In3PAsSb [Cm] / SevenNet-0 (machine-learned potential) / formation enthalpy -0.16 eV atom⁻¹
La3P2S [C2/m] / HSE / theoretical energy band gap 0.00 eV
Sc2PBi [P63/mmc] / optB88-vdW / formation enthalpy -1.15 eV atom⁻¹
cesium indium iodide Cs3In2I5 [C2/m] / PET-MAD-S 1.6 (machine-learned potential) / volume per atom 50.9 Å³ per atom